Relaxed structures from a DFT study of Mg on Al's site at the As core of the 30° Shockley partial in AlAs (F-43m)

They can include metastable forms and reference structures, such as a clean host or a free molecule. Learned potentials proposed many of the starting structures, and made any amorphous part.

The defect in the dipole's cell (Al287As288Mg, net moment 1 μB), relaxed in r2SCAN:
576
Lattice="21.4726 -19.6914 0.9582 20.3661 19.6914 -0.876 0 0 16.0645" pbc="T T T"
As 12.512 9.42 -0.382
Al 14.848 10.23 -0.262
Al 28.768 10.237 -0.306
As 17.21 6.132 -0.213
As 24.183 6.131 -0.173
Al 19.533 6.944 -0.175
Al 26.491 6.951 -0.222
As 19.511 9.405 -0.189
As 26.463 9.403 -0.229
Al 21.83 10.22 -0.18
As 14.875 12.698 -0.236
Al 17.209 13.509 -0.158
Al 24.147 13.497 -0.17
Al 24.246 3.676 -0.112
As 21.833 12.679 -0.144
As 17.273 15.972 -0.071
As 24.169 15.954 -0.091
Al 22.064 0.398 0.03
Al 19.608 16.806 -0.044
Al 15.208 0.384 0.052
Al 26.901 -2.866 0.231
As 13.008 -0.528 0.181
Al 13.037 -2.936 0.318
As 29.34 -6.952 0.382
As 31.691 -3.603 0.379
Al 10.745 -6.302 0.479
Al 31.669 -6.093 0.474
As 10.785 -3.9 0.499
As 8.401 -7.018 0.602
Al 6.103 -2.901 0.723
Al 34.046 -2.822 0.82
As 6.111 -0.432 0.894
Al 3.888 0.446 0.977
As 41.262 -0.421 1.057
Al 38.962 0.412 1.114
As 34.2 -0.373 1.204
As 4.231 2.888 1.208
Al 6.6 3.681 1.266
As 6.652 6.145 1.371
Al 34.542 3.759 1.475
As 34.586 6.203 1.512
Al 8.998 6.939 1.545
As 11.428 2.794 1.625
As 32.236 3.021 1.638
Al 11.345 10.262 1.603
As 13.699 6.127 1.694
Al 29.952 7.009 1.665
As 29.94 9.45 1.682
As 9.573 -0.632 1.83
Al 13.747 3.659 1.756
Al 27.714 3.688 1.842
As 20.704 6.131 1.841
As 27.661 6.145 1.777
Al 16.029 6.945 1.779
Al 23.019 6.946 1.836
As 16.018 9.41 1.758
As 22.991 9.402 1.825
Al 18.345 10.224 1.816
Al 25.304 10.217 1.788
As 25.297 12.671 1.821
As 30.081 -0.431 1.938
As 18.451 2.858 1.881
As 25.417 2.858 1.899
Al 20.766 3.673 1.901
As 18.362 12.687 1.852
Al 20.686 13.507 1.873
Al 23.057 16.803 1.941
As 23.257 -0.424 2.041
Al 11.79 0.368 2.046
Al 25.556 0.403 2.017
As 20.736 15.968 1.958
As 16.329 -0.419 2.104
Al 18.619 0.405 2.059
As 18.755 -16.819 2.201
Al 21.074 -15.987 2.165
As 21.144 -13.528 2.244
Al 21.14 -6.149 2.249
As 21.081 -3.694 2.179
Al 16.441 -2.874 2.215
Al 23.395 -2.878 2.184
Al 16.531 -12.687 2.306
Al 23.47 -12.71 2.251
As 16.534 -10.236 2.332
As 23.492 -10.248 2.28
Al 18.848 -9.42 2.285
Al 25.82 -9.435 2.322
As 18.825 -6.966 2.267
As 25.811 -6.973 2.295
As 14.157 -3.741 2.334
As 28.096 -3.691 2.275
Al 30.416 -2.838 2.313
Al 32.211 0.67 2.3
Al 14.191 -6.184 2.365
Al 28.138 -6.151 2.366
Al 9.567 -3.027 2.428
As 30.493 -10.271 2.465
Al 11.896 -9.451 2.471
As 11.884 -7.01 2.507
As 32.839 -6.946 2.512
Al 7.24 -6.21 2.622
Al 35.183 -6.162 2.721
As 7.251 -3.764 2.682
As 35.24 -3.697 2.806
Al 7.486 0.403 2.768
Al 37.595 -2.887 2.904
As 2.817 -0.424 2.989
Al 0.533 0.42 3.033
As 37.813 -0.431 3.106
Al 35.518 0.379 3.195
As 7.811 2.821 3.265
As 35.664 2.858 3.438
Al 33.434 7.001 3.543
Al 10.191 3.577 3.572
As 10.178 6.068 3.575
As 12.511 9.412 3.633
Al 31.14 3.827 3.683
As 31.105 6.257 3.668
Al 12.508 6.93 3.68
Al 28.781 10.244 3.707
As 14.937 2.848 3.812
As 28.889 2.86 3.834
As 17.207 6.128 3.804
As 24.192 6.135 3.842
Al 19.531 6.945 3.841
Al 26.5 6.96 3.789
As 19.512 9.406 3.826
As 26.472 9.414 3.786
Al 14.845 10.227 3.755
Al 21.833 10.225 3.835
As 14.868 12.696 3.782
Al 24.163 13.509 3.844
As 21.948 2.857 3.919
Al 17.266 3.666 3.871
Al 24.253 3.678 3.9
As 21.845 12.687 3.87
Al 17.202 13.506 3.862
As 24.215 15.973 3.92
Al 22.106 0.403 4.044
Al 28.992 0.386 3.984
As 17.257 15.969 3.955
Al 19.59 16.801 3.978
As 19.814 -0.421 4.058
As 26.695 -0.422 4.055
Al 15.083 0.397 4.066
As 22.216 -16.811 4.168
Al 17.603 -15.992 4.225
Al 24.551 -15.982 4.178
As 17.618 -3.701 4.216
As 24.577 -3.698 4.213
Al 19.92 -2.876 4.182
Al 26.894 -2.87 4.249
As 12.748 -0.437 4.192
As 17.671 -13.53 4.297
As 24.625 -13.522 4.264
Al 19.987 -12.706 4.26
Al 26.962 -12.711 4.325
As 20.004 -10.246 4.289
As 26.995 -10.243 4.344
Al 22.324 -9.428 4.284
As 22.309 -6.969 4.265
Al 17.669 -6.154 4.281
Al 24.631 -6.156 4.289
Al 12.965 -2.889 4.308
As 13.073 -10.254 4.447
Al 15.383 -9.435 4.358
Al 29.33 -9.424 4.447
As 15.365 -6.99 4.354
As 29.344 -6.945 4.397
As 31.706 -3.589 4.384
Al 10.696 -6.153 4.502
Al 31.673 -6.083 4.486
As 10.653 -3.672 4.526
As 8.398 -6.998 4.617
Al 6.175 -2.902 4.732
Al 34.084 -2.856 4.819
As 6.415 -0.435 4.843
Al 32.285 0.669 4.896
Al 4.083 0.413 4.953
As 41.207 -0.426 5.098
As 34.423 -0.443 5.24
Al 38.92 0.415 5.156
As 4.263 2.871 5.212
Al 6.617 3.674 5.269
As 6.662 6.141 5.373
Al 34.572 3.764 5.469
As 34.598 6.207 5.531
Al 9.006 6.929 5.549
Al 11.345 10.262 5.616
As 11.391 2.785 5.682
As 32.287 2.997 5.66
As 13.691 6.115 5.717
Al 29.951 7.016 5.694
As 29.94 9.457 5.705
Al 13.737 3.644 5.793
Al 27.714 3.691 5.824
As 27.661 6.148 5.791
Al 16.026 6.938 5.797
Al 23.022 6.947 5.847
As 16.017 9.404 5.773
As 22.991 9.404 5.839
Al 18.346 10.22 5.831
Al 25.305 10.217 5.803
As 25.296 12.67 5.84
As 18.462 2.859 5.896
As 25.417 2.86 5.914
Al 20.775 3.675 5.915
As 20.707 6.132 5.855
As 18.366 12.683 5.864
Al 20.691 13.507 5.885
Al 23.068 16.808 5.943
As 16.336 -0.425 6.044
As 30.288 -0.361 5.985
Al 18.628 0.405 6.032
As 20.746 15.968 5.965
As 23.256 -0.424 6.074
Al 25.55 0.405 6.05
As 18.745 -16.816 6.219
Al 21.065 -15.983 6.184
As 21.086 -3.695 6.204
Al 16.445 -2.88 6.209
Al 23.398 -2.878 6.205
As 21.14 -13.524 6.261
Al 16.541 -12.688 6.323
Al 23.464 -12.699 6.27
As 23.493 -10.238 6.296
Al 18.853 -9.421 6.305
Al 25.822 -9.424 6.34
As 18.829 -6.966 6.291
As 25.821 -6.96 6.311
Al 21.144 -6.151 6.27
As 14.149 -3.722 6.292
As 28.123 -3.666 6.284
Al 30.448 -2.797 6.318
Al 11.661 0.384 6.256
As 16.541 -10.239 6.357
Al 14.193 -6.174 6.355
Al 28.149 -6.132 6.377
As 30.496 -10.279 6.473
Al 11.898 -9.452 6.455
As 11.889 -7.011 6.457
As 32.836 -6.946 6.526
Al 7.24 -6.216 6.649
Al 35.18 -6.166 6.746
As 7.235 -3.771 6.734
Al 9.544 -3.012 6.651
As 35.231 -3.701 6.844
Al 37.584 -2.883 6.931
As 2.866 -0.416 6.932
Al 0.572 0.42 7.004
Al 7.368 0.438 6.974
As 37.776 -0.423 7.168
As 9.543 -0.604 7.261
Al 35.492 0.448 7.26
As 7.781 2.861 7.3
As 35.672 2.9 7.463
Al 10.175 3.605 7.623
As 10.171 6.09 7.594
Al 33.432 7.014 7.554
As 12.512 9.418 7.647
Al 31.123 3.763 7.666
As 31.12 6.209 7.679
Al 12.506 6.938 7.7
Al 28.771 10.241 7.724
As 14.966 2.856 7.83
As 28.861 2.89 7.846
As 17.216 6.14 7.82
Al 26.494 6.953 7.803
As 19.514 9.409 7.843
As 26.466 9.407 7.802
Al 14.85 10.224 7.772
As 14.878 12.691 7.796
Al 29.054 0.447 7.944
As 21.945 2.856 7.936
Al 17.283 3.683 7.885
Al 24.251 3.679 7.913
As 24.185 6.135 7.858
Al 19.538 6.95 7.856
Al 21.834 10.224 7.851
As 21.837 12.683 7.887
Al 17.212 13.505 7.875
Al 24.152 13.501 7.861
As 24.176 15.96 7.938
As 17.278 15.967 7.963
Al 19.613 16.803 7.991
As 13.002 -0.464 8.123
As 19.776 -0.418 8.069
As 26.758 -0.411 8.058
Al 15.245 0.411 8.058
Al 22.077 0.401 8.058
As 22.228 -16.811 8.174
Al 17.62 -15.982 8.249
Al 24.562 -15.985 8.182
As 17.599 -3.694 8.23
As 24.591 -3.689 8.23
Al 19.906 -2.872 8.196
As 17.677 -13.524 8.319
As 24.629 -13.524 8.27
Al 19.993 -12.701 8.28
Al 26.967 -12.718 8.334
As 20.01 -10.242 8.309
Al 22.33 -9.424 8.304
As 22.317 -6.965 8.284
Al 17.658 -6.149 8.296
Al 24.639 -6.149 8.305
Al 13.026 -2.923 8.318
Al 26.912 -2.864 8.258
As 26.996 -10.248 8.355
Al 15.372 -9.426 8.369
As 15.348 -6.976 8.363
As 29.34 -6.945 8.408
As 31.689 -3.597 8.404
As 13.053 -10.228 8.466
Al 29.328 -9.424 8.454
Al 10.75 -6.3 8.51
Al 31.669 -6.09 8.502
As 10.785 -3.89 8.524
As 8.406 -7.011 8.634
Al 6.112 -2.897 8.756
Al 34.047 -2.854 8.843
As 6.158 -0.425 8.905
Al 3.918 0.444 8.999
As 41.28 -0.424 9.1
As 34.258 -0.396 9.229
Al 38.987 0.413 9.155
As 4.236 2.889 9.236
Al 6.601 3.687 9.305
As 6.653 6.152 9.397
Al 34.578 3.77 9.501
As 34.592 6.21 9.544
Al 8.996 6.958 9.561
Al 11.347 10.264 9.632
As 11.438 2.82 9.676
As 32.259 3.044 9.695
As 13.706 6.14 9.73
Al 29.951 7.017 9.692
As 29.941 9.458 9.714
As 9.617 -0.604 9.794
Al 13.761 3.675 9.804
As 27.66 6.152 9.807
Al 16.036 6.952 9.816
As 16.022 9.415 9.793
Al 18.35 10.227 9.849
Al 25.308 10.224 9.819
As 18.459 2.863 9.917
As 25.414 2.861 9.929
Al 20.772 3.678 9.932
Al 27.706 3.697 9.861
As 20.707 6.135 9.872
Al 23.021 6.951 9.865
As 22.994 9.408 9.856
As 18.367 12.689 9.885
As 25.303 12.679 9.852
Al 20.691 13.508 9.906
As 30.121 -0.421 10.031
Al 25.558 0.407 10.042
As 20.744 15.969 9.992
Al 23.066 16.804 9.974
As 16.336 -0.416 10.109
As 23.259 -0.421 10.074
Al 11.83 0.396 10.066
Al 18.624 0.408 10.073
Al 32.265 0.675 10.143
As 18.766 -16.817 10.235
Al 21.083 -15.985 10.199
As 21.084 -3.691 10.214
Al 16.442 -2.872 10.238
Al 23.398 -2.875 10.216
As 21.148 -13.525 10.278
Al 16.539 -12.683 10.339
Al 23.473 -12.707 10.286
As 23.495 -10.245 10.314
Al 18.851 -9.418 10.318
As 18.827 -6.963 10.302
As 25.816 -6.967 10.328
Al 21.142 -6.147 10.283
As 14.152 -3.724 10.337
As 28.106 -3.683 10.308
As 16.537 -10.233 10.367
Al 25.823 -9.431 10.355
Al 14.19 -6.171 10.381
Al 28.144 -6.148 10.396
Al 30.435 -2.855 10.358
As 30.491 -10.258 10.484
Al 11.895 -9.439 10.504
As 11.882 -6.994 10.545
As 32.84 -6.945 10.54
Al 9.579 -3 10.456
Al 7.247 -6.198 10.655
As 7.264 -3.75 10.712
Al 35.186 -6.168 10.752
As 35.242 -3.702 10.837
Al 7.521 0.423 10.786
Al 37.6 -2.894 10.936
As 2.845 -0.423 11.016
As 37.822 -0.436 11.141
Al 0.556 0.42 11.067
Al 35.546 0.404 11.215
As 7.826 2.84 11.292
As 35.683 2.871 11.47
Al 10.199 3.648 11.612
As 10.171 6.124 11.585
Al 33.437 7.007 11.573
Al 31.107 3.845 11.711
As 31.103 6.267 11.698
Al 12.511 6.948 11.714
As 12.515 9.427 11.664
Al 28.781 10.256 11.737
As 14.943 2.857 11.85
As 17.213 6.136 11.838
Al 26.496 6.967 11.819
As 26.473 9.421 11.817
Al 14.849 10.235 11.789
As 14.871 12.703 11.817
As 28.865 2.878 11.868
Al 17.265 3.674 11.906
Al 24.246 3.682 11.929
As 24.189 6.139 11.873
Al 19.535 6.949 11.874
As 19.516 9.409 11.859
Al 21.837 10.227 11.868
As 21.849 12.689 11.903
Al 17.206 13.508 11.895
Al 24.167 13.512 11.877
Al 28.959 0.415 12.029
As 21.944 2.858 11.951
As 17.261 15.97 11.988
As 24.222 15.976 11.952
Al 19.595 16.801 12.01
As 12.809 -0.429 12.14
As 19.796 -0.419 12.086
As 26.682 -0.424 12.087
Al 15.092 0.396 12.071
Al 22.089 0.404 12.069
As 22.224 -16.811 12.202
Al 24.558 -15.984 12.212
As 17.608 -3.695 12.247
As 24.577 -3.697 12.247
Al 19.911 -2.873 12.212
Al 17.625 -15.984 12.259
As 17.675 -13.525 12.332
As 24.63 -13.523 12.296
Al 19.993 -12.702 12.294
As 20.006 -10.242 12.323
Al 22.327 -9.426 12.318
As 22.309 -6.967 12.299
Al 24.633 -6.156 12.323
Al 17.663 -6.148 12.311
Al 12.972 -2.852 12.316
Al 26.897 -2.875 12.284
Al 26.967 -12.712 12.359
As 26.996 -10.244 12.376
Al 15.38 -9.424 12.387
As 15.358 -6.977 12.378
As 29.342 -6.948 12.429
As 31.702 -3.607 12.426
As 13.071 -10.248 12.479
Al 29.331 -9.426 12.478
Al 10.693 -6.115 12.538
Al 31.674 -6.101 12.521
As 8.401 -6.986 12.65
As 10.65 -3.625 12.571
Al 6.183 -2.896 12.768
Al 34.072 -2.876 12.843
As 6.445 -0.431 12.868
Al 4.107 0.411 12.985
As 41.21 -0.425 13.126
Al 32.233 0.676 13.115
As 34.376 -0.435 13.216
Al 38.921 0.417 13.193
As 4.267 2.87 13.244
Al 6.622 3.669 13.306
As 6.667 6.138 13.405
Al 34.584 3.766 13.5
As 34.593 6.207 13.562
Al 9.009 6.939 13.583
As 11.366 2.888 13.652
As 32.274 3.025 13.678
As 13.703 6.139 13.747
Al 29.943 7.026 13.726
As 29.937 9.464 13.734
Al 11.347 10.263 13.651
Al 13.699 3.668 13.807
As 27.654 6.157 13.822
Al 16.03 6.952 13.83
As 16.023 9.415 13.806
Al 25.302 10.213 13.837
As 18.456 2.858 13.93
As 25.402 2.861 13.944
Al 20.768 3.673 13.949
Al 27.692 3.703 13.866
As 20.705 6.13 13.888
Al 23.019 6.945 13.882
As 22.989 9.4 13.872
Al 18.35 10.226 13.864
As 18.369 12.688 13.898
As 25.29 12.664 13.874
Al 20.693 13.509 13.917
As 30.229 -0.385 14.018
As 20.748 15.97 13.998
Al 23.07 16.809 13.976
As 16.315 -0.419 14.082
As 23.231 -0.426 14.1
Al 18.607 0.402 14.069
Al 25.52 0.406 14.078
Al 21.072 -15.984 14.218
As 21.077 -3.694 14.235
Al 16.428 -2.872 14.241
Al 23.389 -2.879 14.237
As 18.749 -16.815 14.256
As 21.142 -13.524 14.295
Al 23.468 -12.701 14.302
As 23.494 -10.24 14.329
Al 18.849 -9.418 14.337
As 18.822 -6.963 14.323
As 25.82 -6.963 14.345
Al 21.138 -6.15 14.302
As 14.134 -3.71 14.319
As 28.118 -3.671 14.323
Mg 11.639 0.407 14.284
Al 16.538 -12.684 14.355
As 16.535 -10.233 14.387
Al 25.824 -9.427 14.374
Al 14.187 -6.158 14.384
Al 28.149 -6.14 14.415
Al 30.448 -2.83 14.368
As 30.496 -10.271 14.507
Al 11.895 -9.443 14.485
As 11.884 -7.001 14.485
As 32.838 -6.946 14.563
Al 7.232 -6.221 14.682
Al 9.521 -2.98 14.722
Al 35.179 -6.156 14.777
As 7.225 -3.784 14.768
As 35.223 -3.686 14.877
Al 37.579 -2.88 14.961
As 2.868 -0.415 14.958
Al 0.573 0.419 15.033
Al 7.352 0.41 15.044
As 37.736 -0.417 15.183
Al 35.439 0.45 15.31
As 7.773 2.847 15.334
As 9.489 -0.615 15.404
As 35.657 2.899 15.5
Al 10.17 3.615 15.61
As 10.164 6.101 15.636
Al 33.428 7.012 15.59
Al 31.103 3.77 15.717
As 31.112 6.214 15.702
Al 12.503 6.939 15.728
As 14.941 2.839 15.846
As 28.843 2.889 15.871
Al 17.257 3.671 15.913
Al 29.003 0.446 15.989
As 21.941 2.854 15.971
As 19.761 -0.418 16.108
As 26.717 -0.415 16.075
As 22.229 -16.813 16.209
Al 24.564 -15.987 16.214
Al 19.896 -2.872 16.229
Al 17.61 -15.984 16.281
As 17.672 -13.525 16.35
As 24.632 -13.526 16.302
Al 19.989 -12.703 16.311
As 20.007 -10.244 16.339
Al 22.327 -9.426 16.335
As 22.312 -6.967 16.314
Al 24.634 -6.153 16.338
Al 17.651 -6.146 16.329
As 17.589 -3.691 16.263
As 24.582 -3.694 16.26
Al 26.972 -12.723 16.367
As 26.997 -10.253 16.39
Al 15.367 -9.421 16.402
As 15.34 -6.969 16.394
As 13.05 -10.229 16.493
Al 29.33 -9.431 16.494
